compound, symmetry, system, theory, result
TiTaAl4, "I-4m2, #119", -, r2SCAN, unit-cell edge length a 3.950 angstrom; lattice parameter c 24.29 angstrom
A15 Mo3Ge, -, "In_Ge, 1-in-8 replacement", r2SCAN, unit-cell edge length a 4.954 angstrom; average of the 12 shortest interatomic distances from the doping site 2.823 angstrom; atomic volume change ΔΩ/Ω_0 1.219 %